Within DFT-PBE, wurtzite SiC (starting prototype: wurtzite) (remark: doubtful: it includes the strain energy of another functional's geometry) is found to have an energy relative to the Imm2 structure of -673.8 meV/atom.